Simulation summary

r2SCAN meta-GGA run on Al3AuMg3Ge2 [P-62m] finished: Au 5d PDOS at E_F (states/eV/Au atom) = 0.079, Al 3p PDOS at E_F (states/eV/Al atom) = 0.17, Ge 4s PDOS at E_F (states/eV/Ge atom) = 0.033, Ge 4p PDOS at E_F (states/eV/Ge atom) = 0.15
r2SCAN meta-GGA run on Rh2B [Fdd2] finished: Rh 4d PDOS at E_F (states/eV/Rh atom) = 1.14, B 2p PDOS at E_F (states/eV/B atom) = 0.11